DFT results

* HfSiO4 (I41/amd), N on O's site next to a vacancy of O, charge +2, spin 1/2, about Cs symmetry, nucleus: N with 1 Si at 1.77 Å and 2 Hf at 2.20 to 2.26 Å, part of the defect and with the most spin: r2SCAN on HSE06 geometries (remark: in a test radical the isotropic part was over 25% off the all-electron value) isotropic ¹⁴N hyperfine coupling a 51.5 MHz, axial ¹⁴N hyperfine coupling b (A∥ = a + 2b) 39.3 MHz
* gas-phase reaction MoO(OEt)4 → MoO(OEt)3 + OEt: r2SCAN-D4//PBE0-D3(BJ) (remark: not checked against measurements) bond dissociation enthalpy at 298 K 288.0 kJ/mol